First-principles data

Formula, Symmetry, System, Method, Remark, Result
Ga2PN, P4/mmm, +2.4% biaxial strain in the (001) plane, r2SCAN, doubtful, energy difference ΔE with respect to the unstrained lattice 12.43 meV per atom
Cd2Hg4STe5, P3m1, -, LDA, -, volume per atom 32.2 Å^3/atom
Y6AlSn, "P4/mmm, tetragonal", -, PET-OMAD-S (machine-learned potential), -, formation energy from the elements -0.35 eV per atom
Ti2TaIr, "P42/mmc, tetragonal", -, PBEsol, without LO-TO splitting, highest phonon wavenumber at q = 0 (without LO–TO splitting) 332 cm-1
BeScAlSe4, "I-4, tetragonal", -, r2SCAN, -, mass density 3.813 g/cc; mean nearest-neighbour (NN) spacing 2.321 Å; lattice parameter along the a axis 5.763 Å; unit-cell parameter c 10.41 Å; average distance from the Sc site to its 4 nearest neighbors 2.582 Å
FrBe2BO3F2, R32, -, r2SCAN+D3(BJ), -, volume per atom 13.9 Å^3/atom
Al3InNP3, Cm, -, vdW-DF-cx, doubtful: it includes the strain energy of another functional's geometry, formation energy from the elements -0.57 eV per atom
CrIr3, Pm-3m, -, HSE06, doubtful, DOS near E_F (about ±0.2 eV) 0.492 states/eV per atom; near-E_F spin polarization 41.28 %; maximum spin magnetic moment on a single atom 2.882 μ_B